Simulation summary

LAK on r2SCAN geometries gives an O atom (bonded to 1 Ga and 2 Zn; 2.90 Å from the defect) at an O vacancy holding two H (charge +2; as one H on metal and a hydroxyl; the missing O was bonded to 2 Ga and 1 Zn; nearest metals Ga at 1.7 Å, Ga at 1.9 Å, In at 4.0 Å, Ga at 4.0 Å and Zn at 4.2 Å) in reduced-density amorphous InGaZnO₄ (ρ = 5.24 g cm⁻³) (remark: such values missed their lab check; a learned potential made the glass) a quadrupole coupling C_Q of ¹⁷O of -4.67 MHz.